Computed values

Task: estimate the ωB97M-V//ωB97X-D3(BJ) result for the gas-phase dissociation InCl2(NEt2)⁻ → InCl2 + NEt2⁻ (remark: not checked against measurements).
Answer: ΔE of dissociation at 0 K 3.50 eV

Q: What does optB88-vdW//rev-vdW-DF2 give for cyclo[CH2CH2CH2CH2CH2CH] adsorbate on the Al-terminated (110) surface of Al3Ti (remark: the same calculation in rev-vdW-DF2 missed its lab check)?
A: The formation energy referenced to gas-phase CH4 and H2 is 4.02 eV.

Q: What does r2SCAN give for nitrogen incorporated in place of oxygen in an amorphous oxide of In, Ga and Zn in the atomic ratio 3:2:1 (O site, original bond lengths Ga–O 1.88 Å, Zn–O 1.98 Å, In–O 2.36 and 2.58 Å) (remark: a learned potential made the glass; not checked against measurements, and a related check on crystals missed; one site in one model)?
A: The transition level ε(+1/-1) measured from the VBM is 0.52 eV.

Task: estimate the r2SCAN result for a Zn atom (bonded to 4 O; 3.67 Å from the defect) at an O vacancy holding one H (charge -1; as H on metal; the missing O was bonded to 1 Ga and 3 Zn; nearest metals Ga at 1.5 Å, Zn at 1.7 Å, Zn at 1.8 Å, Zn at 2.0 Å and Ga at 3.3 Å) in a-GaZnO (Ga:Zn = 1:1) (remark: not checked against measurements; a learned potential made the glass; metals trap two of the electrons, and in HSE06 such forms are almost never as stable as charge +1; without the cell's charged background, about 0.2 eV higher per unit of positive charge; with the core hole its sign may differ).
Answer: Zn 1s binding energy shift without final-state effects, relative to the Zn average in the defect-free film -0.16 eV and Zn 1s binding energy shift in the initial-state approximation, relative to the same atom without the defect 0.03 eV

Task: estimate the r2SCAN-D4//PBE0-D3(BJ) result for gaseous Sb(NMe2) (remark: a ground state's spin is unsure).
Answer: broken-symmetry singlet–triplet energy difference, E(BS singlet) − E(triplet) 11.1 kJ mol⁻¹

Task: estimate the r2SCAN+rVV10 result for HF on Co(0001)-(1×1)-H with H in fcc hollow sites (intact molecule, surface coverage 1.19 nm^-2).
Answer: q_ads (Bader, net) -0.04 e, adsorbate-induced work function change 0.79 eV and absolute Hirshfeld spin moment of the adsorbate 0.00 μB

Task: estimate the r2SCAN+rVV10 result for (010)-oriented α-MoO3 with 0.8 HF/nm² adsorbed on a previously adsorbate-free surface (surface area of 1.29 nm² per cell) (remark: the slab may be too thin).
Answer: ⟨q_Bader⟩, added H, CN_F = 1 0.73 e and average H–F bond length of added H bonded to 1 F 0.932 Å

Task: estimate the r2SCAN+rVV10//rev-vdW-DF2 result for the reaction 2 Al(C2H5)3(g) + 1/2 [Cu(Me-amd)]2(g) → CuAl2(s) + CH3CHNCH3(g) + 6 C2H4(g) + HCN(g) + 7/2 H2(g) (Me-amd: N,N'-dimethylacetamidinate) (remark: this method missed its lab check, putting depositions too far uphill).
Answer: reaction energy (electronic) 6.93 eV, ΔG at 200 °C with each gas at 1 bar 0.09 eV, ΔG at 300 °C with each gas at 1 bar -1.11 eV and ΔG at 400 °C with each gas at 1 bar -2.30 eV

Q: What does r2SCAN+rVV10 give for a free-standing (101) film of 6 cation layers cut from rutile (P42/mnm) TiO2 (2×1 cell, with 1 H2O taken up on each face per 50 Å² cell) (remark: not checked against measurements; these methods wrongly put other TiO2 phases below rutile)?
A: The total energy referenced to the bulk P42/mnm rutile phase and isolated H2O molecules (T = 0 K) is 248.8 meV per cation.

Task: estimate the ωB97M-V//r2SCAN+rVV10 result for the etch reaction InF3(s) + 2 HCOOH(g) → InF(HCOO)2(g) + 2 HF(g) of InF3 (bulk) (space group R-3c) (remark: only r2SCAN+rVV10 has a lab check's verdict).
Answer: total reaction energy per atom removed 2.44 eV

Task: estimate the DD-PBE0 on HSE06 geometries result for the complex formed by a gallium-on-zinc antisite and an oxygen self-interstitial in Ga1 In1 O4 Zn1 (space group P2/m) (Ga and Zn ordered in rows, charge 0, spin 1/2, about C1 symmetry, nucleus: Ga with 5 O at 1.88 to 1.92 Å, part of the defect, 1.88 Å from the atom with the most spin) (remark: this charge is never the stable one; the isotropic part lacks core polarization).
Answer: A_iso(⁶⁹Ga) -106 MHz and ⁶⁹Ga anisotropic hyperfine parameter b (A∥ = a + 2b) 2.34 MHz

Q: What does r2SCAN+rVV10//rev-vdW-DF2 give for SiI2CH3 dissociation into CH3 and SiI2 on the Si-terminated (011) surface of PtSi (lattice axes b < a < c) (remark: the same calculation in rev-vdW-DF2 missed its lab check)?
A: The forward barrier Ea,fwd, referenced to the adsorbed reactant is 1.36 eV.

Q: What does r2SCAN on HSE06 geometries give for the complex formed by boron on the gallium site and boron on the gallium site in Ga1 N1 (charge +1, spin 1/2, about C1 symmetry, nucleus: N with 1 B at 1.64 Å and 3 Ga at 1.99 to 2.01 Å, 2.49 Å from the atom with the most spin) (remark: in a test radical the isotropic part was over 25% off the all-electron value)?
A: The isotropic ¹⁴N hfcc is 18.6 MHz and the ¹⁴N anisotropic hyperfine constant b (A∥ = a + 2b) is 4.63 MHz.

Q: What does r2SCAN+rVV10 give for BCl3 on amorphous SiO2 with 2.1 trimethylsiloxy (OSiMe3) and 2.1 OH groups per nm² (intact molecule, surface coverage 0.69 nm^-2) (remark: distant slab atoms move, so it may depend on the cell's size; one small patch, and a learned potential made the glass; the surface is metastable, as it has a lower form; at best metastable, as a reacted form is lower in r2SCAN+rVV10)?
A: The shortest B_ads–O_surf bond distance is 1.58 Å and the largest change in B–Cl bond distance upon adsorption is 0.102 Å.

Q: What does r2SCAN give for aluminum interstitial in amorphous W50Si20N30 (starting positions at the largest voids, after relaxation, mean over sites) (remark: a learned potential made the glass)?
A: The Bader charge of Al at its equilibrium site is 2.27 e, the Bader volume of Al at its equilibrium site is 4.4 Å3, the Al magnetic moment at the energy minimum is 0.0 μB and the minimum interatomic distance to Al at its resting site is 1.92 Å.

Q: What does r2SCAN+rVV10 give for GaCl3 adsorbed on hydroxylated wurtzite ZnO(0001) with 5.6 bridging OH per nm² (intact molecule, surface coverage 0.92 nm^-2) (remark: partly dissociated, with a bond stretched by over 18%; the slab has an unscreened polarization field; at best metastable, as a reacted form is lower in r2SCAN+rVV10; a bond of the surface opens)?
A: The q_ads (Bader, net) is -0.14 e and the E_vac(after adsorption) − E_vac(before adsorption) is 2.25 eV.